Calculated properties

With LAK on r²SCAN geometries, we obtain for a Ga atom (bonded to 4 O; 3.58 Å from the defect) at an O vacancy holding one H (charge -1; as H on metal; the missing O was bonded to 1 In, 1 Ga and 2 Zn; nearest metals Ga at 1.9 Å, Zn at 2.0 Å, In at 2.2 Å, Zn at 2.7 Å and Ga at 3.5 Å) in InGaZnO4 (amorphous, low density, 5.53 g/cm³) (remark: such values missed their lab check; a learned potential made the glass; it may ionize in a larger cell; metals trap two of the electrons, and in HSE06 such forms are almost never as stable as charge +1) a nuclear quadrupole coupling constant C_Q of ⁷¹Ga of 16.0 MHz.